Formula	Symmetry	Functional	Result
Zr6AuBi	I4/mmm	r²SCAN	Bi 6p orbital occupancy per atom 3.6; Bi 6p-band center vs. E<sub>F</sub> (occupied states) -3.34 eV
Sn3 Sr1 Te4	P4/mmm	r2SCAN+rVV10	Sn 5s orbital occupancy per atom 1.9; occupied Sn 5s band center relative to the valence band maximum -6.44 eV; Sn 5p orbital occupancy per atom 1.9; Te 5s orbital occupancy per atom 1.8; occupied Te 5s band center relative to the valence band maximum -11.43 eV; Te 5p orbital occupancy per atom 4.6
RbCa2NpO6	R3	r²SCAN	O 2p orbital occupancy per atom 4.8; occupied O 2p band center relative to the valence band maximum -1.59 eV
C6H7NO6S2	P-1	r2SCAN+rVV10	N 2p orbital occupancy per atom 3.4; occupied N 2p band center relative to the valence band maximum -4.41 eV; S 3p orbital occupancy per atom 1.7; occupied S 3p band center relative to the valence band maximum -7.01 eV
Ni1 Te4 V2	C2/m	r²SCAN	Ni 3d orbital occupancy per atom 8.8; Ni 3d-band center vs. E<sub>F</sub> (occupied states) -2.40 eV; V 3d orbital occupancy per atom 3.9; V 3d-band center vs. E<sub>F</sub> (occupied states) -1.62 eV; Te 5s orbital occupancy per atom 1.8; Te 5s-band center vs. E<sub>F</sub> (occupied states) -11.51 eV
Na2ScGaI6	R3	r2SCAN+rVV10	Sc 3d orbital occupancy per atom 1.6; Ga 4s orbital occupancy per atom 1.9; occupied Ga 4s band center relative to the valence band maximum -3.33 eV; Ga 4p orbital occupancy per atom 1.1; I 5p orbital occupancy per atom 5.4; occupied I 5p band center relative to the valence band maximum -1.90 eV
MgPd6Cu5	Cmmm	r²SCAN	Pd 4d orbital occupancy per atom 9.5; Pd 4d-band center vs. E<sub>F</sub> (occupied states) -2.60 eV; Cu 3d orbital occupancy per atom 9.8; Cu 3d-band center vs. E<sub>F</sub> (occupied states) -2.04 eV
Ca1 Cu2 O2	I4<sub>1</sub>/amd	r²SCAN	Cu 3d orbital occupancy per atom 9.6; occupied Cu 3d band center relative to the valence band maximum -1.96 eV; O 2p orbital occupancy per atom 5.3; occupied O 2p band center relative to the valence band maximum -4.47 eV
Ba1 Mn4 Sb12	Im-3	r2SCAN+rVV10	Ba 5p orbital occupancy per atom 6.0; Ba 5p-band center vs. E<sub>F</sub> (occupied states) -14.17 eV; Mn 3d orbital occupancy per atom 5.6; Mn 3d-band center vs. E<sub>F</sub> (occupied states) -3.26 eV; Sb 5s orbital occupancy per atom 1.8; Sb 5s-band center vs. E<sub>F</sub> (occupied states) -9.58 eV
Mg4 Pd2 Sn3	C2/m	r²SCAN	Pd 4d orbital occupancy per atom 9.5; Pd 4d-band center vs. E<sub>F</sub> (occupied states) -3.71 eV; Sn 5s orbital occupancy per atom 1.6; Sn 5s-band center vs. E<sub>F</sub> (occupied states) -7.66 eV; Sn 5p orbital occupancy per atom 3.4; Sn 5p-band center vs. E<sub>F</sub> (occupied states) -3.11 eV
Ac3 K4 Np1 Te8	R-3m	r2SCAN+rVV10	Np 5f orbital occupancy per atom 4.2; occupied Np 5f band center relative to the valence band maximum -0.53 eV; Te 5s orbital occupancy per atom 1.7; occupied Te 5s band center relative to the valence band maximum -10.11 eV; Te 5p orbital occupancy per atom 4.7; occupied Te 5p band center relative to the valence band maximum -1.73 eV
Y8InSb3Te4	R-3m	r2SCAN+rVV10	Y 4d orbital occupancy per atom 2.1; Y 4d-band center vs. E<sub>F</sub> (occupied states) -2.95 eV; In 5s orbital occupancy per atom 1.2; In 5s-band center vs. E<sub>F</sub> (occupied states) -5.58 eV; In 5p orbital occupancy per atom 2.6; In 5p-band center vs. E<sub>F</sub> (occupied states) -1.24 eV
Cl8 Cu2 Na1 Te1	P-1	r2SCAN+U+rVV10	Cu 3d orbital occupancy per atom 9.6; occupied Cu 3d band center relative to the valence band maximum -2.68 eV; Te 5s orbital occupancy per atom 2.0; occupied Te 5s band center relative to the valence band maximum -11.05 eV; Te 5p orbital occupancy per atom 2.6; Cl 3p orbital occupancy per atom 5.5
LaAs<sub>2</sub> (lanthanum diarsenide)	P2<sub>1</sub>/c	r2SCAN+rVV10	La 5d orbital occupancy per atom 2.0; La 4f orbital occupancy per atom 0.2; occupied La 4f band center relative to the valence band maximum -1.61 eV; As 4s orbital occupancy per atom 1.6; occupied As 4s band center relative to the valence band maximum -10.41 eV; As 4p orbital occupancy per atom 3.5
Br8 Ce3 Cs2	P-1	r2SCAN+U	Cs 5p orbital occupancy per atom 6.0; occupied Cs 5p band center relative to the valence band maximum -10.40 eV; Ce 5d orbital occupancy per atom 1.8; Ce 4f orbital occupancy per atom 1.3; occupied Ce 4f band center relative to the valence band maximum -1.32 eV; Br 4p orbital occupancy per atom 5.5
As2 Cd1 Cs2 Rb2	R-3m	r2SCAN+rVV10	As 4s orbital occupancy per atom 1.8; occupied As 4s band center relative to the valence band maximum -9.20 eV; As 4p orbital occupancy per atom 4.7; occupied As 4p band center relative to the valence band maximum -0.81 eV